Computed values

Compound, Symmetry, System, Method, Result, experimental value
Cu₂CaS₂, P3̄m1, -, v2-sregTM, hole effective mass (harmonic mean over directions) 0.480 m0, -
Ga₆ScMg, P4/mmm, -, r²SCAN, ΔE_f -0.26 eV atom⁻¹, -
FeTa₄P, P4/mcc, -1.2% biaxial strain parallel to (001), vdW-DF-cx, DOS within ~0.4 eV of E_F 0.819 states/eV per atom, -
Sn₃Cd₅, P4/mmm, -, PBEsol, ΔE_f 0.03 eV atom⁻¹, -
ordered Ga₀.₈Al₀.₂As, I4̄, -, LDA, effective mass of electrons 0.05 m0, -
orthorhombic-I hafnium dioxide, -, "+2% strain along the [100] axis, no transverse cell relaxation", HSE06, calculated min. direct gap 6.042 eV, unstrained HfO2 (phase not stated): smallest direct gap = 5.9 eV
Al₂Co₅Ir, Amm2, -, PBEsol, DOS within ~0.2 eV of E_F 1.300 states/eV per atom; spin polarization near E_F -70.75 %; largest on-site spin moment 1.419 μB, -
Hg₄BaSb₂, C2/m, -, r²SCAN, DOS within ~0.2 eV of E_F 0.369 states/eV per atom, -